Relaxed structures from a DFT study of Nb on Hf's site next to interstitial F in HfO2 (P21/c)

They can include metastable forms, forms that only their symmetry keeps from distorting, and reference structures, such as a clean host or a free molecule. Many lattices were held, and may come from another functional. Learned potentials proposed many of the starting structures, and made any amorphous part.

A supercell with the defect (1 F, 47 Hf, 1 Nb and 96 O atoms, charge -1, net moment 1 μB), relaxed in HSE06:
145
Lattice="-4.2489 10.3633 -5.2169 4.2489 10.3633 5.2169 11.0918 -5.1816 -5.2374" pbc="T T T"
Hf 7.706 5.373 -8.927
O 6.187 6.541 -7.952
O 6.654 3.834 -7.712
O 6.658 9.046 -7.726
O 8.468 0.886 -7.061
O 8.476 6.064 -7.052
O 3.375 6.033 -7.043
Hf 5.111 4.975 -6.762
Hf 5.104 10.155 -6.74
Hf 7.282 2.37 -6.324
Hf 2.208 7.553 -6.311
Hf 7.309 7.572 -6.311
O 9.014 -1.711 -6.033
O 3.936 3.477 -6.025
O 9.009 3.465 -6.037
O 3.929 8.644 -6.035
O -1.215 8.669 -6.016
O 9.002 8.68 -6.014
O 10.848 -3.942 -5.352
O 10.849 1.254 -5.376
O 5.75 6.448 -5.351
O 10.845 6.437 -5.352
O 10.913 11.615 -5.375
O 5.737 1.255 -5.328
O 0.634 6.449 -5.343
O 0.629 11.616 -5.339
O 5.807 11.657 -5.322
O 6.23 3.928 -5.106
O 1.11 9.108 -5.113
O 6.227 9.146 -5.096
O 8.387 11.666 -4.795
O 8.051 1.709 -4.439
O 2.949 6.9 -4.437
O 8.057 6.889 -4.438
O -2.186 12.053 -4.436
O 2.944 12.079 -4.426
Hf 9.76 2.806 -4.166
Nb 9.651 13.136 -4.173
Hf 9.761 -2.367 -4.149
Hf 4.653 2.811 -4.139
Hf -0.462 7.996 -4.146
Hf 4.672 8.008 -4.137
Hf 9.766 7.994 -4.135
Hf -0.481 13.162 -4.14
Hf 4.666 13.18 -4.119
Hf 11.989 0.219 -3.768
Hf 6.879 0.218 -3.691
Hf 1.766 5.399 -3.716
Hf 6.881 5.396 -3.702
Hf 11.982 5.394 -3.714
Hf 1.764 10.584 -3.693
Hf 6.963 10.65 -3.659
Hf 11.962 10.604 -3.721
Hf 6.888 15.753 -3.712
O 8.735 14.809 -3.513
O 8.6 -0.866 -3.408
O 3.485 4.32 -3.421
O 8.59 4.296 -3.419
O -1.655 9.487 -3.409
O 3.461 9.481 -3.418
O 3.436 14.662 -3.413
O 8.571 9.428 -3.347
F 7.431 12.771 -3.075
O 10.418 1.324 -2.753
O 5.319 1.337 -2.723
O 0.199 6.518 -2.742
O 5.317 6.507 -2.741
O 10.417 6.503 -2.738
O 0.186 11.703 -2.727
O 5.244 11.671 -2.725
O 10.354 11.661 -2.733
O 5.322 16.892 -2.729
O 5.792 -1.328 -2.494
O 0.665 3.847 -2.51
O 5.785 3.843 -2.496
O 10.898 3.833 -2.525
O 0.658 9.038 -2.508
O 5.773 9.005 -2.508
O 10.91 9.015 -2.501
O 0.639 14.223 -2.482
O 5.697 14.278 -2.484
O 12.789 0.954 -2.022
O 2.51 0.877 -1.831
O 7.634 0.88 -1.811
O 7.615 6.024 -1.814
O 2.509 6.059 -1.84
O 12.726 6.057 -1.83
O 2.492 11.239 -1.812
O 2.49 16.438 -1.826
Hf -0.909 4.961 -1.554
O 7.505 10.977 -1.602
Hf 4.224 -0.213 -1.536
Hf 9.345 4.948 -1.534
Hf 4.218 4.964 -1.538
Hf -0.908 10.148 -1.532
Hf 9.325 10.108 -1.49
Hf 4.24 10.162 -1.541
Hf 4.195 15.338 -1.522
Hf -0.923 15.354 -1.525
Hf 6.491 12.739 -1.153
Hf 11.58 2.325 -1.144
Hf 1.32 2.362 -1.094
Hf 6.447 2.376 -1.078
Hf 6.451 7.548 -1.098
Hf 1.335 7.56 -1.111
Hf 11.551 7.554 -1.098
Hf 1.314 12.741 -1.081
Hf 1.318 17.925 -1.084
O 3.03 3.463 -0.813
O 8.167 3.46 -0.795
O 13.218 3.486 -0.797
O 8.216 8.525 -0.808
O 3.038 8.662 -0.81
O 3.02 13.837 -0.796
O 4.877 6.435 -0.134
O 10.004 6.412 -0.116
O 4.875 11.627 -0.121
O 0.229 3.907 0.092
O 5.337 3.917 0.111
O 10.49 3.916 0.108
O 0.234 9.105 0.103
O 5.357 9.103 0.109
O 10.47 9.105 0.12
O 0.222 14.288 0.131
O 5.35 14.291 0.1
O 0.162 19.429 0.133
O 2.091 6.878 0.721
O 7.171 6.897 0.807
O 12.283 6.932 0.795
O 2.069 12.071 0.796
O 7.175 12.126 0.805
O 2.094 17.258 0.791
Hf 3.785 7.993 1.063
Hf 8.898 7.969 1.087
Hf 3.793 13.17 1.066
Hf 5.991 5.398 1.521
Hf 6.017 10.599 1.498
O 2.588 4.277 1.797
O 2.59 9.463 1.824
O 7.738 9.502 1.781
O 2.597 14.673 1.8
O 4.434 6.528 2.472
O 4.438 11.696 2.491
O 4.915 9.043 2.728
Hf 3.343 10.136 3.7
